Computed values

CdCu₂ in P6₃/mmc (+2% [112̄0] uniaxial strain, lateral dimensions fixed) was studied in PET-OMat-S (machine-learned potential), where its E(ε) − E(0) equals 2.251 meV per atom and its σ_uniaxial (tensile > 0) equals 2.362 GPa.

Within Tersoff (force field), diamond cubic Si in Fd-3m is found to have a bulk modulus of 98 GPa. Experimentally, it has a bulk modulus of 97.88 GPa (diamond).